DFT results

Ga2SiSe in I-42d
functional: PET-OMat-S (machine-learned potential)
Voigt–Reuss–Hill shear modulus: 34.60 GPa
Young's modulus (Voigt–Reuss–Hill average): 85.85 GPa
c11: 87.02 GPa
c12: 40.68 GPa
c13: 38.01 GPa
c33: 89.16 GPa